formula & symmetry & case & method & vacuum work function [eV] \\
\hline
Gd2AgZn & P4/mmm & (110) surface, 5.1 Å film & HSE06 & 3.30 \\